Calculated properties

crystal	space group	method	remark	mixing energy relative to SnGe4Si and SnC4Si in the Cm structure [meV atom⁻¹]
SnGeC3Si	Cm, #8	hybrid DFT (HSE06)	doubtful: it includes the strain energy of another functional's geometry	22.79